| Compound | Symmetry | System | Theory | Remark | Result |
|---|---|---|---|---|---|
| columbium carbide | F-43m | [111] axis strained by +1.5%, remaining dimensions unchanged | DFT (r2SCAN) | - | DOS within ~0.2 eV of EF 0.453 states/eV per atom; average Fermi velocity 5.733 10⁵ m/s; energy difference ΔE with respect to the unstrained lattice 3.088 meV per atom; uniaxial stress (tension positive) 4.758 GPa |
| HfTiGe2Si2 | C2 | at the lattice parameters of TiTaGe2Si2 | DFT (r2SCAN) | - | DOS within ~0.2 eV of EF 0.310 states/eV per atom |
| NbVO4 | Cmmm | - | DFT (PBE) | - | DOS within ~0.2 eV of EF 0.562 states/eV per atom; electron spin polarization in an energy window around EF 82.81 %; largest on-site spin moment 1.495 μB |
| Si7C3 | Imm2 | - | DFT (PBE) | - | DOS within ~0.2 eV of EF 0.175 states/eV per atom |
| GaIn2Se3 | P-3m1 | at the lattice parameters of In2GaTe3 | DFT (PBE) | doubtful | DOS within ~0.2 eV of EF 0.429 states/eV per atom |
| rock-salt scandium monoantimonide | Fm-3m | - | DFT (LDA) | - | DOS within ~0.2 eV of EF 0.179 states/eV per atom; average Fermi velocity 7.047 10⁵ m/s |
| AlGaZn | P4mm | - | DFT (r2SCAN) | - | DOS within ~0.2 eV of EF 0.317 states/eV per atom; average Fermi velocity 12.82 10⁵ m/s |
| Al2TaZr3C2 | P3m1 | uniaxial strain ∥ [0001]: -0.75% | DFT (r2SCAN) | - | DOS within ~0.2 eV of EF 0.343 states/eV per atom; energy difference ΔE with respect to the unstrained lattice 0.581 meV per atom; uniaxial stress (tension positive) -1.533 GPa |
| Co6WTa | P4/mmm | uniaxial strain ∥ [110]: -1.2% | DFT (PBEsol) | - | DOS within ~0.2 eV of EF 0.970 states/eV per atom; largest on-site spin moment 0.000 μB |
| L12 ZrAl3 | Pm-3m | - | optB88-vdW | - | DOS within ~0.2 eV of EF 0.468 states/eV per atom |
| WNbS2Se2 | P3m1 | +2% isotropic strain within the (0001) plane | optB88-vdW | - | DOS within ~0.2 eV of EF 0.505 states/eV per atom |
| Fe2OSe | R-3m | - | DFT (r2SCAN) | - | DOS within ~0.2 eV of EF 0.602 states/eV per atom; average Fermi velocity 2.376 10⁵ m/s; electron spin polarization in an energy window around EF -52.94 %; largest on-site spin moment 3.415 μB |
| HfTiSi4 | Amm2 | +3.6% shear strain between [010] and [100] | r2SCAN+rVV10 | - | DOS within ~0.2 eV of EF 0.221 states/eV per atom |
| MoTi3Si4 | Pm | - | DFT (PBEsol) | - | DOS within ~0.2 eV of EF 0.590 states/eV per atom |
| β-MoB | Cmcm | at 10 GPa | rSCAN | - | DOS within ~0.2 eV of EF 0.405 states/eV per atom; average Fermi velocity 6.261 10⁵ m/s |
| hexagonal tungsten monocarbide | - | -0.5% isotropic strain within the (0001) plane | DFT (r2SCAN) | - | DOS within ~0.2 eV of EF 0.127 states/eV per atom; energy difference ΔE with respect to the unstrained lattice 1.525 meV per atom; mean biaxial stress (tension positive) -4.678 GPa |